Relaxed structures from a DFT study of interstitial O near the interface of SiO2 on Si3N4

They can include metastable forms and reference structures, such as a clean host or a free molecule. Learned potentials proposed many of the starting structures, and made any amorphous part.

A periodic cell (H22N162O151Si194, charge +1, net moment 1 μB), relaxed in HSE06:
529
Lattice="11.3 11.3 0 -11.3 11.3 0 0.0291 0.0511 25.4063" pbc="T T T"
O 8.444 8.728 0.008
O 1.605 17.196 0.01
O -5.031 10.129 0.133
Si -4.464 8.608 0.217
O 6.358 10.114 0.155
Si 6.886 8.582 0.253
Si 3.226 9.701 0.298
Si -8.085 9.849 0.34
O -0.829 10.55 0.311
O 10.441 10.555 0.328
O -2.298 17.235 0.303
O -2.301 5.88 0.363
N 1.793 6.472 0.351
N -0.594 7.853 0.417
Si 1.143 19.341 0.413
N -0.528 19.155 0.549
Si -1.664 2.34 0.677
Si -1.648 13.508 0.658
O 5.016 5.901 0.787
N 4.203 8.346 0.811
N -7.231 8.358 0.802
O -0.138 14.122 0.796
O 4.936 17.201 0.808
N 1.679 9.259 0.871
Si 1.178 13.122 0.929
O -0.201 2.989 0.968
N 1.658 20.873 0.999
Si 1.161 2.053 1.084
N 3.812 11.103 1.08
N -7.463 11.223 1.134
Si -5.153 16.085 1.083
Si 6.104 16.098 1.081
Si 3.544 14.876 1.169
N -3.014 3.158 1.281
Si 3.494 3.84 1.348
Si -5.75 10.926 1.303
Si 5.542 10.875 1.29
N -2.922 14.398 1.32
Si -1.299 6.612 1.4
Si -1.33 17.889 1.411
O 2.623 13.591 1.469
N 6.292 12.307 1.637
Si 1.416 16.882 1.575
N -4.983 12.34 1.655
O -8.734 13.853 1.714
N -6.193 14.812 1.736
N 5.127 14.751 1.691
N -4.733 7.949 1.794
N 6.624 7.937 1.838
Si 10.564 11.201 1.843
N -2.022 12.148 1.814
N 9.263 12.255 1.78
Si -0.697 11.075 1.873
N -0.213 16.637 1.937
N -0.096 5.528 2.01
Si 1.53 6.143 1.974
Si 7.776 12.945 2.045
N 1.622 18.523 2.017
Si -3.479 12.907 2.102
N 2.684 15.969 2.142
N 0.669 0.898 2.228
N 0.673 12.111 2.186
N 2.729 4.98 2.349
N -4.232 5.295 2.435
Si -6.319 8.422 2.352
Si 5.034 8.398 2.379
N -4.162 16.574 2.426
Si 1.31 9.188 2.567
Si 5.543 13.425 2.736
Si -5.741 13.476 2.743
Si 1.264 20.923 2.666
Si -3.275 3.927 2.809
N -0.324 9.733 2.849
N -6.083 10.048 2.805
N 5.221 10.035 2.81
Si -3.233 15.197 2.815
Si -3.935 6.938 2.932
N -2.178 7.117 2.875
H -1.021 9.003 2.938
Si 3.772 10.997 2.876
Si -7.471 11.092 2.93
N -2.148 18.388 2.9
N -0.4 21.245 2.929
Si -3.909 18.211 2.965
H -1.021 20.451 3.014
N 1.485 7.547 3.08
N 1.411 19.197 3.144
N -4.188 13.861 3.425
N 7.089 13.857 3.405
H 3.677 18.097 3.44
Si -0.323 4.646 3.464
H 3.622 6.881 3.49
N 2.391 10.175 3.502
Si -0.332 15.88 3.478
N -8.852 10.348 3.617
N 4.312 12.556 3.622
N 0.877 3.458 3.748
N -1.814 3.874 3.737
N -6.956 7.518 3.674
N 4.409 7.477 3.696
N -6.937 12.606 3.681
N 0.872 14.69 3.699
Si 0.704 12.951 3.782
N -1.809 15.138 3.791
Si 2.386 15.486 3.751
Si 0.706 1.738 3.859
Si 2.387 4.264 3.861
H -1.571 1.925 4.122
H -1.554 13.208 4.123
N -0.838 12.561 4.416
N -0.835 1.335 4.476
Si -1.667 6.737 4.516
N 2.444 16.986 4.53
Si -1.641 18.027 4.533
N -0.156 6.028 4.641
N -4.501 7.402 4.551
N 6.831 7.38 4.584
N -0.109 17.332 4.559
N 2.404 5.684 4.747
Si 1.336 6.937 4.731
Si 1.365 18.233 4.705
N 1.959 12.434 4.866
N 3.413 14.828 4.937
N 3.455 3.564 4.997
N -9.338 12.533 4.962
N -2.889 5.573 5.088
Si -6.078 7.24 5.136
Si 1.895 10.709 5.087
Si -7.75 13.21 5.137
Si 3.515 13.159 5.084
N -2.844 16.873 5.125
Si 5.247 7.215 5.168
Si -9.381 10.822 5.202
H -3.876 13.774 5.222
H 7.432 13.763 5.199
Si -2.279 4.049 5.459
Si -2.277 15.335 5.492
N 0.325 10.412 5.659
N 0.342 21.763 5.695
N -2.064 7.797 5.823
Si -1.018 11.608 5.767
Si 10.281 11.647 5.796
N -2.018 19.096 5.837
Si -3.541 6.868 5.895
Si 3.28 16.316 5.859
Si -3.506 18.168 5.929
Si 3.312 5.015 5.972
N 4.875 5.682 6.031
N -3.238 14.025 5.984
N 8.071 14.026 5.956
N 4.833 16.991 5.97
N 1.856 7.711 6.218
N 3.074 10.147 6.227
N 1.887 18.982 6.173
N -8.227 10.171 6.299
N -2.387 10.692 6.268
N 8.928 10.699 6.271
H -0.494 5.07 6.389
H -5.743 10.681 6.441
H 5.554 10.686 6.403
H -0.451 16.335 6.407
N -6.243 8.298 6.532
N 5.067 8.289 6.553
N -1.155 4.355 6.667
N 4.169 12.843 6.656
N -7.107 12.857 6.707
N -1.125 15.632 6.672
Si -7.94 8.539 6.798
Si 3.357 8.532 6.799
Si -2.017 9.094 6.883
Si -2.005 20.403 6.889
Si 4.28 11.14 6.954
Si -7.002 11.156 7.007
N -0.584 0.876 7.342
N -0.568 12.157 7.299
N 2.247 16.467 7.274
N 2.292 5.182 7.382
N -4.33 6.566 7.362
Si 0.351 10.64 7.366
Si -5.5 16.586 7.442
Si 5.76 16.585 7.391
N -4.289 17.87 7.4
Si 0.336 21.969 7.408
Si 7.466 13.808 7.544
Si -3.833 13.799 7.574
N 6.051 14.86 7.612
Si 1.834 6.804 7.747
N -3.614 9.17 7.728
N 7.694 9.176 7.722
Si -3.323 10.905 7.748
Si 7.978 10.913 7.742
N -5.23 14.859 7.67
Si 1.833 18.089 7.715
Si -4.981 8.147 7.837
Si 6.327 8.15 7.851
N -0.548 9.286 7.935
N -4.505 12.182 7.933
N 6.792 12.186 7.9
N -0.543 20.595 7.946
N 1.629 11.51 8.123
Si -6.618 13.87 8.115
Si 4.674 13.857 8.057
N -9.678 11.534 8.156
N 0.578 3.184 8.267
Si -1.058 3.822 8.251
N 3.172 7.702 8.326
N 0.589 14.46 8.26
Si -1.041 15.099 8.259
N 3.162 18.987 8.306
Si 0.528 1.524 8.428
Si 0.532 12.796 8.399
N -2.381 2.737 8.507
N -2.365 14.02 8.513
Si 1.957 4.079 8.638
Si 1.963 15.376 8.579
N -7.084 10.867 8.725
N 4.213 10.856 8.679
N 3.267 14.402 8.845
N 4.877 16.851 8.812
N 4.912 5.556 8.856
N 0.584 6.959 8.936
N -8.04 14.394 8.894
N 0.582 18.256 8.905
N -2.417 11.161 9.181
N 8.871 11.18 9.181
Si 5.659 11.683 9.22
Si 0.235 8.613 9.291
Si -5.633 11.69 9.26
Si 0.246 19.907 9.289
Si 4.303 7.028 9.444
N -5.687 8.154 9.445
Si -8.712 10.986 9.443
Si 2.591 10.977 9.416
Si 4.297 18.323 9.428
N 5.621 8.161 9.459
N -1.085 4.88 9.596
Si -1.888 12.757 9.582
Si 9.404 12.776 9.58
N -1.068 16.167 9.595
H -6.013 16.304 9.618
H 5.253 16.281 9.56
N -6.204 13.178 9.729
N 5.09 13.175 9.677
N 1.688 9.557 9.85
N 1.695 20.853 9.855
N -0.216 1.287 9.98
N -0.208 12.57 9.958
N 1.736 16.164 10.109
H -1.915 4.825 10.166
N 1.71 4.846 10.167
Si 0.248 5.754 10.205
H -1.898 16.119 10.166
Si 0.262 17.053 10.186
N -4.825 10.649 10.294
N 6.461 10.666 10.286
Si -7.744 13.605 10.43
Si 3.56 13.61 10.386
N 2.409 12.306 10.642
Si -3.239 11.174 10.674
Si 8.046 11.197 10.672
N -8.898 12.301 10.679
Si -5.425 9.139 10.834
Si 5.872 9.153 10.839
N -0.394 8.691 10.883
N -0.387 19.976 10.877
N 3.868 6.5 11.032
H -2.496 7.047 11.026
N -2.857 12.871 10.973
N 8.438 12.891 10.976
N 3.876 17.799 11.018
H -2.491 18.332 11.031
Si 2.937 16.33 11.322
Si 0.644 0.862 11.382
Si 2.929 5.031 11.354
Si 0.654 12.164 11.36
Si 1.178 9.217 11.452
Si 1.179 20.511 11.456
N -7.641 14.782 11.719
N 3.669 14.782 11.684
N -0.128 6.264 11.837
Si -1.326 7.546 11.76
N -0.112 17.556 11.825
Si -1.318 18.833 11.758
O -4.242 8.74 11.907
O 7.062 8.756 11.903
N -6.819 9.169 11.9
N 4.481 9.176 11.909
N -2.587 10.754 12.227
N 8.711 10.769 12.22
Si -7.524 7.636 12.308
Si 3.769 7.644 12.315
N -10.353 10.67 12.271
N 0.962 10.684 12.258
N 2.042 8.024 12.389
N 2.049 19.319 12.392
Si -2.214 12.468 12.485
Si 9.082 12.481 12.487
N -0.513 1.593 12.602
N -0.511 12.894 12.582
O 2.24 16.718 12.749
O 2.236 5.428 12.781
Si 1.156 6.627 12.929
O -5.708 16.04 12.935
O 5.602 16.032 12.925
Si 1.167 17.919 12.929
Si -3.852 9.929 12.992
Si 7.45 9.943 12.988
N -5.203 11.054 13.022
N 6.098 11.063 13.024
Si 4.52 14.831 13.238
N -1.694 8.169 13.309
Si -6.679 10.234 13.304
Si 4.624 10.243 13.313
Si -6.777 14.83 13.26
N -1.679 19.457 13.309
H -1.123 8.98 13.518
O -8.034 11.102 13.508
O 3.274 11.119 13.513
H -1.11 20.27 13.515
O -5.888 13.535 13.575
O 5.399 13.535 13.575
N -6.634 7.048 13.74
N 4.657 7.06 13.75
O -3.258 12.938 13.659
O 8.037 12.952 13.66
Si -9.593 10.729 13.796
Si 1.712 10.749 13.784
Si -5.288 5.95 13.909
O -3.84 6.739 13.896
Si -4.787 12.441 13.942
Si 6.51 12.449 13.945
Si -5.294 17.266 13.907
O -3.846 18.054 13.877
Si 0.113 1.867 14.148
Si 0.112 13.183 14.125
O 1.171 3.075 14.23
O 1.165 14.395 14.196
O 0.84 6.894 14.505
Si -2.884 7.933 14.514
O 0.862 18.181 14.512
Si -2.883 19.237 14.506
O 3.596 3.707 14.621
N -3.725 9.434 14.641
N 7.587 9.443 14.631
O -10.364 11.856 14.617
O 0.933 11.873 14.605
O 3.584 15.029 14.591
O 1.513 9.433 14.666
O 1.517 20.718 14.693
N -6.441 9.538 14.883
N 4.868 9.55 14.895
O -1.059 2.112 15.21
Si -6.763 7.911 15.233
Si 4.524 7.924 15.242
O -1.057 13.438 15.189
O 6.183 16.447 15.318
O -5.103 16.464 15.312
Si 2.248 3.266 15.439
Si 1.533 8.031 15.449
Si 2.236 14.59 15.41
O -4.901 11.827 15.455
O 6.406 11.832 15.457
Si 1.553 19.312 15.472
Si -5.009 10.189 15.614
Si 6.312 10.192 15.615
O 3.052 7.646 15.823
O 3.074 18.919 15.825
O -2.164 7.754 15.946
O -2.187 19.052 15.949
O 2.415 13.171 16.228
O -5.644 7.39 16.315
O 5.632 7.395 16.328
O -8.881 13.147 16.265
O 1.558 4.352 16.477
O 1.532 15.662 16.458
Si -4.948 5.96 16.702
Si -4.971 17.264 16.705
Si -1.052 1.961 16.81
O -0.771 5.777 16.818
Si -1.065 13.281 16.789
O -0.791 17.096 16.822
O 0.814 8.241 16.87
O 0.876 19.509 16.921
Si -1.975 6.774 17.214
O -5.152 9.959 17.223
O 6.221 9.954 17.226
O -2.551 12.84 17.165
O 8.76 12.844 17.205
Si -2.005 18.08 17.224
O 0.088 0.929 17.281
O -3.446 6.077 17.296
O 0.087 12.27 17.271
O -3.478 17.387 17.321
Si 0.228 4.649 17.399
Si -9.607 12.17 17.397
Si 1.692 12.19 17.356
Si 0.207 15.961 17.39
O -0.695 3.344 17.521
O -9.325 10.549 17.54
O 1.953 10.568 17.479
O -0.731 14.666 17.508
O -5.826 16.415 17.737
O 5.526 16.437 17.778
Si 1.2 9.248 18.092
Si 1.233 20.521 18.151
O 4.73 14.066 18.274
O -6.624 14.09 18.388
Si -3.334 13.071 18.546
O -1.629 7.486 18.641
Si 5.87 10.747 18.599
Si -5.476 10.758 18.599
Si 7.999 13.069 18.6
O -4.03 14.533 18.599
O -1.654 18.793 18.65
O -0.23 9.69 18.723
O 4.41 11.435 18.683
O -4.467 11.979 18.701
O 6.859 11.983 18.746
O 2.302 12.858 18.703
O 7.301 14.533 18.672
Si -5.5 15.203 18.736
Si 5.814 15.183 18.736
O -6.923 11.46 18.752
O -9.041 12.861 18.751
O -0.206 20.964 18.754
O 0.585 5.072 18.902
O 0.572 16.376 18.896
Si 3.88 12.922 19.045
Si -7.475 12.935 19.14
O 2.066 8.39 19.189
O 2.07 19.683 19.302
Si -1.332 8.819 19.532
Si -1.33 20.112 19.548
O -2.268 12.765 19.712
O -2.763 9.518 19.779
O 8.565 9.558 19.787
O 9.082 12.744 19.75
O -5.291 9.805 19.902
O 6.038 9.815 19.922
O 3.81 6.551 20.201
O 5.642 15.845 20.195
O -5.567 15.926 20.172
O 3.779 17.814 20.31
Si 0.725 4.949 20.501
Si 2.478 7.457 20.469
Si 0.725 16.199 20.489
O 4.016 13.412 20.577
Si 2.449 18.724 20.578
O 1.825 3.788 20.738
O -7.382 13.393 20.685
O 1.853 15.049 20.66
Si -3.969 9.791 20.837
O 1.295 6.421 20.924
Si 7.364 9.815 20.858
O -0.698 8.724 21.036
O 1.266 17.662 20.977
Si 4.816 5.604 21.07
Si 4.78 16.827 21.133
O -0.709 19.985 21.058
Si -2.379 12.244 21.238
O -0.661 4.517 21.288
Si 8.98 12.234 21.282
O -0.646 15.739 21.28
Si 3.123 14.431 21.442
Si 3.124 3.226 21.514
O -3.672 11.268 21.485
O 7.662 11.288 21.516
O -1.101 11.33 21.608
O 2.85 8.444 21.711
O 10.226 11.282 21.691
O 2.792 19.633 21.892
O 3.981 4.529 21.956
O -5.542 6.422 22.032
O 5.753 6.534 21.975
O -4.116 8.655 21.985
O 7.265 8.678 22.008
O -2.423 13.663 22.032
O 3.933 15.736 22.026
Si -0.484 9.931 22.124
O 8.973 13.656 22.065
Si -0.493 21.156 22.181
O 1.089 10.249 22.377
Si -1.296 14.765 22.44
Si -1.269 3.53 22.461
O 1.066 21.417 22.513
O 2.601 13.463 22.611
O -8.645 13.75 22.828
Si -4.544 7.361 22.876
Si 6.799 7.37 22.862
O -0.098 13.808 22.944
O -0.021 2.686 23.024
Si 2.168 9.192 22.957
Si 2.187 20.449 23.146
O -3.239 17.714 23.231
O -3.237 6.498 23.299
O -1.204 9.426 23.478
Si 1.378 13.937 23.52
O 1.557 15.605 23.541
O -1.179 20.595 23.528
Si 1.406 2.94 23.692
O -2.008 4.323 23.674
O -1.952 15.581 23.687
O 1.454 4.615 23.76
O 1.26 8.133 23.79
O 3.679 6.53 24.018
O 3.648 17.744 24.027
O 3.212 9.8 24.055
O -8.061 9.951 24.101
O 1.496 19.434 24.224
Si 2.645 16.498 24.331
Si -2.989 5.359 24.435
N -5.257 7.772 24.388
N 6.129 7.755 24.396
Si -2.968 16.622 24.405
Si 2.539 5.497 24.593
H -1.742 1.908 24.713
H -1.849 13.082 24.706
O 1.485 12.911 24.771
O 1.501 1.899 24.934
O -4.414 4.79 25.016
O 3.507 15.325 25.026
O -4.356 16.014 25.028
Si -6.65 7.14 25.146
Si 4.716 7.145 25.134
Si -1.369 9.234 25.064
Si -1.321 20.49 25.122
O 3.347 4.23 25.207
O -2.89 8.851 25.337
Si 1.065 7.984 25.379
